Relaxed structures from a DFT study of In on Hf's site near the interface of amorphous HfO2 on amorphous InGaZn4O7

They can include metastable forms and reference structures, such as a clean host or a free molecule. Learned potentials proposed many of the starting structures, and made any amorphous part.

A periodic cell (Ga11Hf39In12O157Zn44, charge +1), relaxed in r2SCAN:
263
Lattice="11 0 0 0 11 0 0 0 26.5684" pbc="T T T"
O 4.402 8.603 0.177
O 10.969 7.092 0.534
O 2.973 6.464 0.661
In 1.464 2.475 0.847
O 9.742 9.472 0.829
O 6.802 8.947 0.905
Zn 0.202 10.741 1.044
Zn 7.357 7.082 1.109
O 6.195 5.522 1.301
Zn 5.916 1.775 1.422
O 1.307 4.445 1.485
Zn 2.872 8.34 1.478
O 5.182 10.962 1.515
O 1.872 9.929 1.573
In 8.02 10.491 1.569
O 10.867 1.536 2.016
Zn 4.448 5.994 1.964
Zn 3.346 0.038 2.177
Zn 10.197 7.904 2.161
O 7.817 1.422 2.291
O 2.635 1.836 2.479
Zn 5.559 9.123 2.493
O 5.408 3.224 2.565
O 8.918 4.106 2.667
Zn 6.941 4.342 2.683
Ga 9.315 2.341 2.764
O 8.451 7.24 2.77
O 4.272 7.777 2.885
Zn 1.489 5.16 3.224
O 3.468 5.402 3.61
O 0.133 6.502 3.643
O 7.069 9.944 3.567
Zn 0.998 1.819 3.713
In 3.746 3.196 3.729
O 10.265 9.167 3.901
O 4.021 10.565 4.026
In 9.069 5.691 4.109
Zn 5.819 0.23 4.377
O 1.732 3.506 4.445
Zn 8.223 8.655 4.41
O 9.971 1.869 4.508
O 7.11 4.873 4.608
Ga 3.64 7.034 4.597
O 2.209 8.342 4.575
Zn 10.144 10.931 4.714
Ga 0.419 7.954 4.758
O 5.048 2.054 5.028
O 1.286 0.289 5.096
Ga 2.752 10.022 5.168
Zn 6.38 3.361 5.462
O 8.294 7.19 5.659
O 5.061 7.373 5.72
Zn 1.069 4.676 5.912
O 10.07 4.957 5.86
Zn 9.579 3.062 6.095
Zn 6.548 6.14 6.071
O 8.92 10.417 6.127
O 2.39 6.087 6.26
O 6.029 10.851 6.386
Ga 1.201 1.349 6.64
O 0.108 7.942 6.57
O 7.783 2.428 6.739
Zn 5.389 8.992 6.709
Zn 4.687 1.305 6.765
Ga 7.704 0.514 6.949
O 0.467 2.988 6.93
O 5.376 4.508 6.869
O 3.3 9.493 6.893
In 9.492 6.573 7.312
O 2.869 1.141 7.412
Zn 10.21 9.566 7.365
Zn 3.73 5.298 7.455
Zn 2.006 7.667 7.535
O 0.155 0.276 7.724
O 7.663 5.518 7.958
O 6.372 8.356 8.323
In 6.612 3.65 8.399
O 5.244 2.03 8.504
Ga 2.657 10.463 8.467
Zn 0.652 3.91 8.707
O 7.703 0.293 8.77
O 10.697 5.596 8.753
O 3.514 6.902 8.82
O 9.414 8.4 8.76
O 2.617 4.159 8.868
O 1.492 9.064 8.873
Zn 3.319 2.366 9.196
Ga 0.244 0.941 9.448
Zn 4.642 8.373 9.381
Zn 5.74 0.552 9.62
In 6.75 6.472 9.557
O 4.2 10.255 9.599
O 2.046 0.772 9.844
O 10.687 2.619 9.798
In 7.72 9.367 9.79
O 5.356 4.922 10.016
In 10.949 8.953 10.311
O 7.369 3.149 10.417
In 3.301 5.523 10.421
O 10.116 10.893 10.401
Zn 8.228 1.372 10.463
Ga 10.258 5.943 10.479
O 6.073 8.013 10.812
O 8.405 6.162 10.894
O 4.049 2.13 11.04
O 0.5 7.134 11.133
O 6.87 10.996 11.117
Zn 5.556 3.373 11.326
O 8.906 8.905 11.517
In 3.328 10.981 11.518
Zn 10.736 2.658 11.742
Zn 8.379 4.315 11.657
O 10.381 4.579 11.74
O 2.269 4.615 12.04
O 1.575 9.813 11.971
O 3.708 6.907 12.087
Zn 2.068 7.971 12.192
Zn 9.421 10.657 12.249
O 9.07 1.624 12.312
Zn 2.685 2.678 12.384
Ga 5.187 7.96 12.458
Zn 8.236 7.434 12.556
O 4.682 9.711 12.639
O 0.966 1.845 12.955
Zn 0.606 5.451 13.044
Zn 6.36 10.798 12.972
O 5.109 4.03 13.137
O 3.685 0.936 13.422
O 6.458 7.09 13.479
O 8.142 4.181 13.593
Zn 3.436 5.117 13.589
Zn 1.064 10.842 13.707
O 6.578 1.661 13.771
O 1.404 7.123 13.797
Ga 8.303 2.339 13.886
O 9.435 6.774 13.934
O 10.164 9.985 13.902
Zn 6.414 5.124 13.989
Zn 10.765 8.124 14.294
O 2.847 3.204 14.405
O 7.053 9.602 14.366
Hf 4.767 2.279 14.567
O 10.938 4.418 14.647
Zn 4.069 10.297 14.645
O 2.192 9.691 14.944
Hf 0.943 2.655 14.951
O 4.489 8.332 15.015
O 9.579 1.914 15.173
Hf 9.24 5.314 15.324
O 3.152 5.757 15.409
Hf 8.71 10.235 15.379
Hf 2.549 7.698 15.498
O 0.983 0.794 15.553
O 7.136 5.941 15.639
Hf 6.394 7.861 15.614
O 4.827 0.768 15.934
O 5.077 3.765 15.976
O 0.588 7.944 16.144
O 8.361 8.386 16.193
O 8.15 3.878 16.303
O 7.686 0.647 16.377
O 10.203 10.003 16.654
O 1.747 3.217 16.775
Hf 1.274 10.259 16.873
Hf 3.316 4.463 16.979
O 9.748 6.051 17.141
Hf 8.849 2.185 17.18
O 5.318 6.694 17.151
O 2.759 8.668 17.342
O 6.193 9.403 17.34
Hf 6.528 4.716 17.384
Hf 10.067 8.029 17.484
Hf 6.015 0.506 17.591
O 1.955 0.67 18.049
O 10.298 3.548 18.013
O 7.1 2.649 18.177
O 2.804 6.026 18.192
O 5.004 9.71 18.214
O 10.167 1.045 18.298
O 4.794 4.209 18.439
Hf 4.101 7.613 18.435
Hf 0.906 2.25 18.53
O 0.268 9.384 18.665
O 7.623 5.705 18.759
O 8.744 8.619 18.934
O 7.55 0.256 18.991
O 5.035 1.448 19.156
Hf 9.537 5.092 19.169
O 2.273 3.701 19.25
O 0.305 6.831 19.333
Hf 9.395 10.564 19.548
O 5.631 7.466 19.841
Hf 4.16 3.189 20.11
Hf 1.794 5.546 20.09
O 8.692 3.508 20.235
Hf 7.239 1.917 20.329
O 2.901 7.5 20.335
Hf 7.653 7.688 20.324
Hf 1.081 8.695 20.333
O 2.415 10.215 20.389
O 0.633 1.934 20.529
In 4.381 10.912 20.476
O 10.934 4.628 20.718
O 9.011 1.031 20.881
O 8.971 6.35 20.908
O 10.928 10.287 21.038
O 5.924 3.389 21.056
O 3.57 4.968 21.142
O 3.316 1.651 21.184
O 8.38 9.466 21.276
O 6.22 0.481 21.406
Hf 10.018 2.673 21.568
Hf 4.72 7.384 21.692
Hf 1.64 0.613 21.786
O 4.712 9.396 21.89
O 10.938 7.975 22.065
O 1.428 5.988 22.24
O 6.721 7.963 22.189
Hf 10.223 5.868 22.452
O 7.896 2.53 22.603
O 5.728 5.849 22.64
Hf 6.558 10.043 22.749
Hf 9.862 9.856 22.805
O 10.899 1.119 22.922
Hf 6.566 4.045 22.935
O 1.769 9.681 22.94
O 1.793 3.36 23.031
Hf 3.048 4.754 23.145
O 10.317 3.916 23.173
O 3.52 7.214 23.319
O 8.282 5.48 23.402
Hf 1.493 7.709 23.491
O 8.282 10.884 23.541
O 4.658 3.468 23.613
O 2.368 1.008 23.749
O 8.8 8.286 23.813
Hf 7.112 7.047 24.115
O 5.745 0.547 24.208
Hf 0.601 2.451 24.455
O 10.932 6.673 24.46
O 5.98 8.829 24.517
O 10.864 9.569 24.638
Hf 7.775 1.489 24.662
Hf 4.077 1.877 24.832
O 7.217 3.564 24.929
Zn 9.179 4.107 24.881
O 2.461 5.678 24.877
Hf 1.877 10.427 24.951
O 9.573 2.063 25.06
O 5.586 6.084 25.25
O 2.19 8.417 25.278
Hf 3.919 7.174 25.478
O 2.437 2.859 25.621
Hf 9.85 8.076 25.632
O 3.68 0.008 25.738
O 0.017 4.062 25.735
O 8.202 6.951 25.91
O 0.834 0.827 26.027
Hf 5.565 10.159 26.073
Zn 5.935 4.378 26.245
O 7.311 0.354 26.298
O 5.177 2.562 26.338
Hf 1.109 5.605 26.422

A periodic cell (Ga11Hf39In12O157Zn44, net moment 1 μB), relaxed in r2SCAN:
263
Lattice="11 0 0 0 11 0 0 0 26.5684" pbc="T T T"
O 4.402 8.594 0.162
O 10.961 7.083 0.526
O 2.971 6.453 0.657
O 9.74 9.467 0.818
In 1.47 2.469 0.851
O 6.794 8.944 0.908
Zn 0.193 10.741 1.048
Zn 7.356 7.081 1.115
O 6.195 5.52 1.291
Zn 5.91 1.772 1.432
O 1.301 4.44 1.481
Zn 2.884 8.334 1.489
O 1.885 9.931 1.51
O 5.181 10.958 1.504
In 8.02 10.483 1.577
O 10.865 1.533 2.006
Zn 4.451 5.981 1.971
Zn 3.345 0.034 2.173
Zn 10.195 7.897 2.164
O 7.815 1.424 2.272
O 2.635 1.829 2.479
O 5.392 3.234 2.545
Zn 5.559 9.119 2.515
O 8.914 4.107 2.654
Zn 6.936 4.337 2.683
Ga 9.311 2.342 2.76
O 8.446 7.243 2.765
O 4.27 7.768 2.879
Zn 1.482 5.157 3.224
O 3.464 5.395 3.6
O 0.13 6.508 3.626
O 7.07 9.948 3.566
Zn 0.993 1.819 3.715
In 3.746 3.194 3.739
O 10.27 9.169 3.886
O 4.026 10.552 4.012
In 9.063 5.693 4.106
Zn 5.82 0.234 4.382
O 1.724 3.507 4.434
Zn 8.23 8.675 4.436
O 9.97 1.868 4.498
O 2.209 8.345 4.55
O 7.105 4.873 4.598
Ga 3.627 7.016 4.611
Ga 0.42 7.955 4.749
Zn 10.152 10.93 4.714
O 5.054 2.052 5.022
O 1.287 0.285 5.09
Ga 2.756 10.017 5.164
Zn 6.391 3.358 5.471
O 8.299 7.189 5.654
O 5.07 7.374 5.7
Zn 1.075 4.678 5.908
O 10.078 4.959 5.851
Zn 9.585 3.063 6.094
Zn 6.55 6.138 6.074
O 8.914 10.388 6.109
O 2.411 6.093 6.232
O 6.027 10.847 6.384
Ga 1.203 1.348 6.636
O 0.119 7.94 6.564
O 7.792 2.418 6.729
Zn 5.39 8.985 6.704
Zn 4.694 1.312 6.767
Ga 7.71 0.503 6.938
O 0.475 2.992 6.925
O 5.381 4.505 6.868
O 3.297 9.478 6.887
In 9.498 6.571 7.31
O 2.872 1.128 7.404
Zn 10.219 9.563 7.36
Zn 3.731 5.291 7.455
Zn 2.013 7.674 7.528
O 0.133 0.29 7.714
O 7.674 5.515 7.951
O 6.374 8.35 8.318
In 6.629 3.641 8.396
O 5.241 2.029 8.512
Ga 2.666 10.462 8.466
Zn 0.653 3.91 8.703
O 7.708 0.288 8.762
O 10.707 5.601 8.758
O 3.502 6.904 8.814
O 9.423 8.402 8.759
O 2.618 4.157 8.862
O 1.488 9.075 8.869
Zn 3.321 2.367 9.198
Ga 0.244 0.945 9.441
Zn 4.645 8.369 9.368
Zn 5.753 0.538 9.606
In 6.75 6.463 9.551
O 4.204 10.253 9.603
O 2.047 0.777 9.839
O 10.685 2.623 9.802
In 7.723 9.361 9.784
O 5.35 4.924 10.027
In 10.947 8.955 10.306
O 7.372 3.148 10.431
In 3.296 5.524 10.417
O 10.12 10.901 10.407
Zn 8.239 1.376 10.454
Ga 10.262 5.944 10.482
O 6.071 8.015 10.81
O 8.406 6.165 10.9
O 6.883 0.001 11.119
O 4.037 2.136 11.055
O 0.501 7.139 11.146
Zn 5.554 3.374 11.321
O 8.908 8.907 11.523
In 3.335 10.992 11.517
Zn 10.739 2.661 11.741
Zn 8.38 4.317 11.66
O 10.381 4.584 11.753
O 1.585 9.827 11.988
O 2.264 4.623 12.052
O 3.708 6.901 12.116
Zn 2.07 7.979 12.187
Zn 9.412 10.66 12.247
O 9.078 1.629 12.322
Zn 2.682 2.693 12.394
Ga 5.187 7.967 12.447
Zn 8.233 7.43 12.549
O 4.684 9.718 12.653
O 0.966 1.863 12.975
Zn 0.616 5.46 13.042
Zn 6.367 10.801 12.967
O 5.113 4.031 13.146
O 3.684 0.947 13.437
O 6.451 7.102 13.489
O 8.149 4.191 13.611
Zn 3.454 5.146 13.575
Zn 1.066 10.858 13.708
O 6.585 1.662 13.784
O 1.399 7.143 13.802
Ga 8.307 2.346 13.885
O 9.423 6.789 13.949
O 10.16 10.001 13.912
Zn 6.417 5.133 13.988
Zn 10.758 8.138 14.281
O 2.853 3.221 14.432
O 7.041 9.61 14.383
Hf 4.772 2.288 14.566
Zn 4.072 10.309 14.648
O 10.949 4.439 14.662
Hf 0.945 2.67 14.961
O 4.482 8.351 15.048
O 2.192 9.711 14.961
O 9.579 1.946 15.187
Hf 9.24 5.319 15.323
O 3.157 5.777 15.405
Hf 8.704 10.24 15.382
Hf 2.54 7.714 15.497
O 0.97 0.81 15.568
O 7.133 5.949 15.645
Hf 6.39 7.869 15.612
O 4.831 0.784 15.945
O 5.09 3.776 15.979
O 0.578 7.964 16.144
O 8.357 8.393 16.199
O 8.152 3.9 16.335
O 7.691 0.655 16.383
O 10.189 10.017 16.668
O 1.753 3.226 16.792
Hf 1.262 10.267 16.876
Hf 3.324 4.469 16.956
O 9.746 6.058 17.147
Hf 8.85 2.196 17.186
O 5.316 6.687 17.16
O 6.194 9.405 17.348
Hf 6.523 4.732 17.39
O 2.741 8.664 17.357
Hf 10.058 8.035 17.481
Hf 6.016 0.511 17.594
O 10.305 3.555 18.018
O 1.953 0.668 18.058
O 7.094 2.642 18.184
O 2.801 6.015 18.195
O 4.997 9.71 18.209
O 10.162 1.053 18.31
O 4.786 4.207 18.439
Hf 4.091 7.608 18.435
Hf 0.907 2.252 18.537
O 0.259 9.385 18.669
O 7.621 5.722 18.775
O 8.74 8.616 18.938
O 7.546 0.25 19
O 5.029 1.445 19.159
Hf 9.539 5.096 19.171
O 2.266 3.691 19.279
O 0.305 6.828 19.339
Hf 9.391 10.563 19.55
O 5.622 7.466 19.839
Hf 4.157 3.185 20.109
Hf 1.793 5.54 20.095
O 8.692 3.506 20.229
Hf 7.237 1.915 20.332
O 2.898 7.496 20.336
Hf 7.647 7.676 20.318
Hf 1.078 8.691 20.332
O 2.414 10.21 20.393
O 0.631 1.928 20.535
In 4.38 10.906 20.477
O 10.931 4.626 20.719
O 9.01 1.028 20.884
O 8.973 6.349 20.913
O 10.928 10.284 21.041
O 5.922 3.387 21.056
O 3.573 4.97 21.145
O 3.317 1.645 21.189
O 8.376 9.463 21.277
O 6.217 0.478 21.406
Hf 10.016 2.671 21.569
Hf 4.717 7.377 21.692
Hf 1.639 0.609 21.792
O 4.714 9.39 21.89
O 10.941 7.973 22.061
O 1.427 5.981 22.24
O 6.72 7.956 22.182
Hf 10.22 5.866 22.459
O 7.895 2.531 22.597
O 5.73 5.844 22.633
Hf 6.565 10.036 22.743
Hf 9.862 9.852 22.806
O 10.896 1.114 22.923
Hf 6.565 4.041 22.937
O 1.772 9.677 22.946
O 1.79 3.349 23.028
Hf 3.043 4.745 23.145
O 10.315 3.914 23.172
O 3.52 7.208 23.32
O 8.28 5.476 23.403
Hf 1.493 7.705 23.491
O 8.284 10.885 23.537
O 4.656 3.464 23.61
O 2.362 1 23.754
O 8.8 8.282 23.807
Hf 7.11 7.045 24.114
O 5.748 0.547 24.202
Hf 0.6 2.441 24.459
O 10.926 6.67 24.451
O 5.995 8.831 24.509
O 10.863 9.564 24.637
Hf 7.769 1.48 24.667
Hf 4.079 1.869 24.83
O 7.218 3.56 24.928
Zn 9.178 4.099 24.881
O 2.452 5.668 24.872
Hf 1.879 10.418 24.965
O 9.57 2.058 25.056
O 5.583 6.075 25.239
O 2.184 8.403 25.279
Hf 3.912 7.159 25.481
O 2.44 2.853 25.621
Hf 9.846 8.075 25.634
O 3.686 0.001 25.73
O 0.017 4.058 25.727
O 8.196 6.953 25.906
O 0.829 0.826 26.02
Hf 5.569 10.15 26.077
Zn 5.938 4.37 26.25
O 7.323 0.334 26.289
O 5.186 2.55 26.329
Hf 1.107 5.599 26.424

A periodic cell (Ga11Hf39In12O157Zn44, net moment 1 μB), relaxed in r2SCAN:
263
Lattice="11 0 0 0 11 0 0 0 26.5684" pbc="T T T"
O 4.381 8.608 0.167
O 10.963 7.11 0.535
O 2.94 6.487 0.692
In 1.467 2.469 0.842
O 9.733 9.484 0.825
O 6.789 8.956 0.897
Zn 0.202 10.739 1.031
Zn 7.35 7.09 1.087
O 6.184 5.533 1.321
Zn 5.915 1.774 1.401
O 1.296 4.438 1.484
Zn 2.86 8.356 1.478
In 8.009 10.502 1.548
O 5.165 10.963 1.524
O 1.847 9.928 1.636
O 10.867 1.539 2.018
Zn 4.435 6.01 1.965
Zn 3.337 0.04 2.184
Zn 10.179 7.917 2.151
O 7.814 1.421 2.302
O 2.631 1.841 2.483
Zn 5.557 9.127 2.478
O 5.419 3.207 2.584
O 8.912 4.104 2.671
Zn 6.936 4.344 2.688
Ga 9.314 2.339 2.761
O 8.441 7.237 2.766
O 4.274 7.787 2.893
Zn 1.485 5.149 3.224
O 3.464 5.402 3.615
O 0.126 6.482 3.648
O 7.066 9.941 3.563
Zn 0.996 1.817 3.715
In 3.748 3.194 3.731
O 10.264 9.15 3.896
O 4.007 10.569 4.036
In 9.062 5.689 4.108
Zn 5.812 0.219 4.369
Zn 8.213 8.647 4.405
O 9.97 1.861 4.507
O 1.733 3.5 4.457
O 7.106 4.864 4.62
Ga 3.65 7.036 4.591
O 2.205 8.323 4.584
Zn 10.144 10.918 4.694
Ga 0.412 7.935 4.755
O 5.043 2.041 5.032
O 1.27 0.273 5.1
Ga 2.741 10.009 5.168
Zn 6.373 3.348 5.46
O 8.288 7.181 5.659
O 5.055 7.355 5.734
Zn 1.056 4.662 5.926
O 10.058 4.941 5.861
Zn 9.568 3.049 6.091
Zn 6.544 6.125 6.089
O 8.919 10.399 6.105
O 2.374 6.065 6.29
O 6.025 10.83 6.383
Ga 1.184 1.329 6.647
O 0.095 7.922 6.566
O 7.777 2.41 6.734
Zn 5.379 8.974 6.732
Zn 4.679 1.282 6.759
Ga 7.704 0.494 6.93
O 0.454 2.969 6.944
O 5.359 4.484 6.873
O 3.301 9.471 6.885
In 9.479 6.552 7.316
O 2.859 1.117 7.402
Zn 10.204 9.551 7.35
Zn 3.723 5.285 7.475
Zn 2.001 7.641 7.54
O 0.126 0.271 7.734
O 7.637 5.512 7.965
O 6.36 8.327 8.34
In 6.594 3.633 8.403
O 5.242 1.999 8.501
Ga 2.672 10.436 8.459
O 7.727 0.258 8.747
Zn 0.647 3.858 8.733
O 10.669 5.531 8.744
O 9.407 8.375 8.738
O 1.482 9.052 8.849
O 2.609 4.128 8.886
O 3.505 6.873 8.855
Zn 3.328 2.342 9.197
Zn 4.641 8.339 9.431
Ga 0.257 0.901 9.468
Zn 5.787 0.515 9.588
In 6.741 6.435 9.6
O 4.228 10.241 9.563
O 2.065 0.75 9.836
In 7.709 9.322 9.786
O 10.731 2.574 9.884
O 5.352 4.872 10.018
In 10.933 8.905 10.287
Zn 8.285 1.357 10.431
O 7.376 3.108 10.401
In 3.297 5.471 10.449
O 10.124 10.852 10.412
Ga 10.272 5.87 10.48
O 6.059 7.974 10.847
O 8.422 6.09 10.892
O 4.051 2.119 11.045
O 0.527 7.079 11.076
O 6.93 10.981 11.096
Zn 5.577 3.346 11.357
O 8.925 8.826 11.489
In 3.375 10.995 11.494
Zn 8.406 4.239 11.66
O 10.413 4.523 11.76
Zn 10.787 2.598 11.852
O 1.628 9.774 11.879
O 2.269 4.577 12.096
O 3.712 6.869 12.093
Zn 2.073 7.924 12.12
Zn 9.319 10.601 12.229
O 9.082 1.599 12.314
Zn 2.746 2.649 12.458
Ga 5.158 7.96 12.545
O 4.716 9.745 12.532
Zn 8.267 7.356 12.554
Zn 6.343 10.812 12.943
O 0.996 1.76 13.135
O 5.131 4.022 13.147
Zn 0.549 5.491 13.076
O 3.751 0.957 13.444
O 6.495 7.021 13.439
Zn 1.02 10.777 13.512
O 8.172 4.105 13.582
Zn 3.485 5.142 13.602
O 6.555 1.632 13.797
O 1.362 7.205 13.767
O 10.193 9.994 13.85
Ga 8.293 2.276 13.911
O 9.552 6.649 13.867
Zn 6.454 5.061 14.044
O 7.168 9.594 14.232
Zn 10.689 8.142 14.344
O 2.946 3.208 14.428
Zn 4.03 10.342 14.648
Hf 4.828 2.283 14.698
O 10.974 4.296 14.656
O 4.448 8.331 14.704
O 2.057 9.941 14.958
Hf 1.136 2.738 15.077
O 9.39 1.521 15.191
Hf 9.274 5.245 15.349
Hf 8.712 10.363 15.344
O 3.116 5.859 15.391
Hf 2.557 7.788 15.39
Hf 6.487 7.868 15.512
O 7.287 5.917 15.629
O 4.717 0.758 16.042
O 5.17 3.85 15.983
O 8.447 8.366 16.078
O 8.226 3.728 16.223
O 0.625 8.012 16.164
O 0.978 1.204 16.335
O 7.488 0.525 16.46
O 10.217 10.034 16.587
O 1.883 3.533 16.823
O 5.862 9.153 16.939
Hf 1.244 10.242 16.939
O 5.341 6.604 16.972
Hf 3.45 4.798 17.129
O 9.823 6.035 17.109
O 2.881 8.817 17.171
Hf 8.71 2.028 17.284
Hf 6.633 4.732 17.391
Hf 10.03 8.041 17.45
Hf 5.827 0.139 17.691
O 10.279 3.524 18.084
Hf 4.495 8.005 18.177
O 2.085 0.567 18.318
O 10.173 1.031 18.325
Hf 0.919 2.339 18.392
O 7.287 2.965 18.36
O 2.974 6.311 18.353
O 4.91 4.321 18.48
O 0.26 9.382 18.631
O 7.699 5.878 18.735
O 7.562 0.425 18.901
O 8.688 8.694 18.879
O 4.844 9.874 18.953
O 5.131 1.583 19.146
O 2.311 3.813 19.232
Hf 9.565 5.127 19.212
O 0.265 6.856 19.332
Hf 9.35 10.616 19.576
O 5.602 7.399 19.827
Hf 4.184 3.232 20.071
Hf 1.837 5.664 20.119
Hf 7.634 7.684 20.284
O 2.292 10.366 20.338
O 0.637 2.011 20.434
Hf 7.195 2.018 20.353
O 8.657 3.669 20.407
Hf 1.024 8.742 20.371
In 4.334 10.979 20.575
O 10.954 4.682 20.735
O 2.697 7.597 20.69
O 8.982 1.135 20.854
O 8.972 6.414 20.938
O 10.853 10.339 21.039
O 5.887 3.453 21.112
O 3.303 1.732 21.183
O 3.575 5.034 21.182
O 8.342 9.514 21.252
O 6.222 0.515 21.407
Hf 10.058 2.739 21.531
Hf 4.675 7.401 21.677
Hf 1.595 0.728 21.763
O 4.655 9.406 21.989
O 10.924 7.987 22.052
O 6.705 7.995 22.151
O 1.382 5.935 22.324
Hf 10.204 5.889 22.486
O 7.811 2.517 22.669
O 5.749 5.898 22.667
Hf 6.533 10.054 22.715
Hf 9.836 9.852 22.806
O 10.874 1.18 22.896
O 1.718 9.719 22.875
O 1.755 3.316 22.991
Hf 6.542 4.075 22.98
O 10.296 3.927 23.188
Hf 2.998 4.734 23.151
O 8.274 5.477 23.447
O 3.538 7.16 23.361
Hf 1.537 7.731 23.413
O 4.634 3.494 23.648
O 8.263 10.863 23.562
O 2.371 1.01 23.732
O 8.827 8.249 23.768
Hf 7.091 7.074 24.089
O 5.71 0.574 24.221
Hf 0.557 2.476 24.458
O 10.974 6.714 24.46
O 6.023 8.861 24.523
Hf 7.757 1.504 24.636
O 10.835 9.62 24.639
Hf 4.059 1.883 24.836
Zn 9.14 4.123 24.896
O 2.486 5.62 24.932
Hf 1.856 10.441 24.908
O 7.191 3.571 24.985
O 9.553 2.067 25.073
O 2.19 8.432 25.221
O 5.594 6.113 25.277
Hf 3.896 7.152 25.489
O 2.39 2.865 25.601
Hf 9.863 8.083 25.61
O 3.647 0.013 25.746
O 10.977 4.089 25.738
O 8.204 6.989 25.899
O 0.825 0.824 26.026
Hf 5.542 10.17 26.059
O 7.261 0.394 26.312
Zn 5.903 4.39 26.263
O 5.105 2.592 26.37
Hf 1.092 5.609 26.422
